- BaPuPt2As2 in P-3m1: r2SCAN net moment 0.00 μB/atom
- C7H8MnN4O3 in P-1: r2SCAN+rVV10 net moment 0.00 μB/atom